At the revTPSS level, SrNi₃Si₂ [P6/mmm] shows an energy of formation of -0.5 eV per atom. At the SG4 level, Mg₃Ir₂RhAl₃ [P6̄2m] shows an energy of formation of -0.5 eV per atom. According to PET-OMat-S (machine-learned potential), W2MoGeC4 [P3m1] has an energy of formation of 0.5 eV per atom. According to HSE06, K₄H₂ClBr [P2/m] has an energy of formation of -1.1 eV per atom. At the TM level, Cs₂TaOBr₃Cl₂ [Fmm2] shows an energy of formation of -1.9 eV per atom. At the PBEsol level, Ge₃Se₄O₂ [P1] shows an energy of formation of -0.6 eV per atom. At the HSE06 level, VCo₃Zn₂ [P4/mmm] shows an energy of formation of 0.2 eV per atom. At the PBEsol level, Mg2Pd2Ga [Immm] shows an energy of formation of -0.6 eV per atom. According to r2SCAN, BaScCuTe3 [Cmcm] has an energy of formation of -1.4 eV per atom. At the HSE06 level, InGa₃As₃Sb [P3m1] shows an energy of formation of -0.3 eV per atom. At the SCAN level, ordered Mg₀.₄Cd₀.₆O [I4/mmm] (remark: doubtful: it includes the strain energy of another functional's geometry) shows an energy of formation of -1.9 eV per atom. At the RPA@r2SCAN level, V₂W [P3̄m1] shows an energy of formation of 0.0 eV per atom.